Simulation summary

We ran HSE06 ΔSCF on r²SCAN+rVV10 geometries on a surface Zn atom (bonded to 3 O, and to S of the adsorbate; 1.3 Å below the adsorbate-free surface's top heavy atom) beside intact adsorbed EtSH on hydroxylated wurtzite ZnO(0001) (5.6 bridging OH/nm²) (θ = 0.92 nm⁻²) (remark: its lab check passed, but had no case like this; the slab has an unscreened polarization field; the slab's own field lowers the top's lines by roughly 0.2 eV against the substrate's; its calibration, in a metal, may not carry over; at best metastable, as a reacted form is lower; a bond of the surface opens) and found that its Zn 2p3/2 core-level binding energy (CLBE, from the surface's pre-adsorption vacuum level, aligned to one measured peak) is 1024.52 eV.